## (1 0 3) tetragonal Ag2CdSe4Sn surface (space group I-42m, no. 121), Ag termination above Se, from the bulk band edges
r²SCAN+rVV10 results
electron affinity χ: 5.31 eV

## ThPtSn (space group F-43m), (100) surface, ending in half a plane of Pt over ThSn, from the bulk band edges
r2SCAN results
electron affinity χ: 3.38 eV

## (1 0 2) tetragonal Ag2AlBS4 surface (space group I-4, no. 82), S termination above Ag2AlBS, from the bulk band edges
HSE06 results
electron affinity χ: 3.33 eV

## (1 0 0) monoclinic Ba4Br2Si3 surface (space group P2_1/c, no. 14), Br termination above Br, from the bulk band edges
HSE06 results
electron affinity χ: 3.30 eV

## (1 0 0) monoclinic Cu2O5W surface (space group C2/m, no. 12), 2 O termination above Cu, from the bulk band edges
r2SCAN results
electron affinity χ: 5.16 eV

## (1 0 1) tetragonal Ag2GaInS4 surface (space group I-4, no. 82), Ag termination above S and Ag, from the bulk band edges
HSE06 results
electron affinity χ: 4.40 eV

## (1 0 0) orthorhombic Al2InN3 surface (space group Cmc2_1, no. 36), Al termination above N, from the bulk band edges
r2SCAN results
electron affinity χ: 3.23 eV

## (0 0 1) orthorhombic rubidium vanadyl phosphate surface (space group P2_12_12_1, no. 19), O termination above 2 O, from the bulk band edges
r²SCAN+U results
electron affinity χ: 3.89 eV

## (1 0 1) monoclinic Ge5Se4Te surface (space group C2/m, no. 12), Ge5Se4Te termination above Ge5Se4Te, from the bulk band edges
r2SCAN results
electron affinity χ: 3.73 eV

## nitratine (nitrate of soda) (space group R-3c, no. 167), (10-14) surface plane, O termination above NaNO, from the bulk band edges
r2SCAN results
electron affinity χ: 3.30 eV

## Na2CuF4 (space group P21/c), (11-1) surface, ending in NaF over F, F, NaF and 2 Cu, from the bulk band edges
r2SCAN results
electron affinity χ: 4.00 eV

## (1 0 0) orthorhombic strontium selenite surface (space group Pnma, no. 62), O termination above Se, from the bulk band edges
r2SCAN results
electron affinity χ: 1.48 eV